formula & system & functional & remark & stable charge q between the valence and conduction band edges of a-InGaZn$_{4}$O$_{7}$ [e] \\
\hline
near-interfacial H_i defect in an a-HfO$_{2}$/a-InGaZn$_{4}$O$_{7}$ stack & host a-HfO$_{2}$, depth from interface 2: 5.8 Å, bonded neighbors: 1 O at q = +1, 2 Hf at q = -1 & HSE06 & one site in one model; shallow levels aren't counted; its depth differs with its charge & 1 \\
an O vacancy near the interface of amorphous Al2O3 on amorphous InGaZn4O7 & 1.3 Å into the amorphous Al2O3 from interface 2, at a site bonded to 2 Al + 1 In & HSE06 & one site in one model; shallow levels aren't counted; includes a wider rearrangement of the stack; a lower structure may be missing & 2 \\